Simulation summary

Al3InGa2As6 (space group P1) / MACE-MPA-0 (machine-learned potential) / mixing enthalpy with respect to Imm2 In2GaAs3 and Imm2 Al2GaAs3: 8.759 meV atom⁻¹